LAK on r2SCAN geometries run on amorphous In-Zn-O with In:Zn = 2:1, Zn atom (bonded to 5 O; 2.73 Å from the defect) at interstitial H (charge +1; as a hydroxyl; nearest metals In at 2.5 Å, In at 2.6 Å, Zn at 2.7 Å, In at 2.8 Å and Zn at 2.9 Å) (remark: such values missed their lab check; a learned potential made the glass) finished: quadrupole coupling C_Q of ⁶⁷Zn = -18.2 MHz
PBEsol on HSE06 geometries run on wurtzite AlN (P63mc), Be on Al's site next to Be on Al's site, charge -1, spin 1/2, about Cs symmetry, nucleus: N with 4 Al at 1.88 to 1.91 Å, 2.89 Å from the atom with the most spin, mean of 2 alike finished: isotropic ¹⁴N hyperfine coupling a = 2.53 MHz, axial ¹⁴N hyperfine coupling b (A∥ = a + 2b) = 2.12 MHz, quadrupole coupling eQVzz/h of ¹⁴N = 0.17 MHz, net spin on the atom (in its Voronoi cell) = 0.039 electrons
r2SCAN ΔSCF on r2SCAN+rVV10 geometries run on fluorinated monoclinic HfO2(-111), with 18.3 F per nm², C atom (bonded to 3 H and N; 5.7 Å above the adsorbate-free surface's top heavy atom; one of 5 alike) of intact adsorbed HfCp(NMe2)3, coverage 0.76 per nm² (remark: its lab check passed, but had no case like this; the surface is metastable, as it has a lower form; a bond of the surface opens) finished: core-level C 1s binding energy (from the vacuum level of the adsorbate-free surface, calibrated to one measured line) = 292.30 eV
RPBE//r2SCAN+rVV10 run on H-covered Ge(111) with one adatom bound to each topmost Ge, etch step (*Ge)GeHCl2 → *GeH + GeCl2(g) (GeCl2 leaving), cell area 1.25 nm² (remark: r2SCAN+rVV10 missed its lab check on barriers) finished: activation barrier = 1.44 eV
LAK on r2SCAN geometries run on a-InGaZnO (In:Ga:Zn = 1:4:1), Ga atom (bonded to 5 O at 1.83 to 2.18 Å), quenched, defect-free, sample ID 7 (remark: such values missed their lab check; a learned potential made the glass) finished: quadrupole coupling C_Q of ⁷¹Ga = -32.3 MHz
DFT-r2SCAN run on TaN (tantalum nitride) (Fm-3m), unsupported 1.87-nm-thick nanosheet with (110) faces, made, 12-atomic-layer film with current flowing along [001] at 300 K (remark: not checked against measurements; magnetic here, unlike the bulk, perhaps spuriously) finished: ballistic conductance per width = 14.6 G₀/nm, ballistic conductance per cross-sectional area = 0.606 ×10¹⁵ S/m², ratio to the bulk's ballistic conductance per area = 0.408, ratio to the bulk's conductivity (at the same constant relaxation time) = 0.196, share of the ballistic conductance in the majority spin channel = 49 %
r2SCAN+rVV10//rev-vdW-DF2 run on reaction HfH(NH2)CpCl* → Hf(NH2)CpCl* + H* on Hf/N-terminated HfN(100) (remark: this method puts whole depositions too far uphill) finished: reaction energy (each species adsorbed separately) = 0.73 eV
LAK on r2SCAN geometries run on a-InGaZnO (In:Ga:Zn = 1:1:4), O atom (bonded to 1 Ga and 3 Zn at 1.88 to 2.40 Å), quenched, defect-free, sample ID 5 (remark: such values missed their lab check; a learned potential made the glass) finished: quadrupole coupling C_Q of ¹⁷O = 3.36 MHz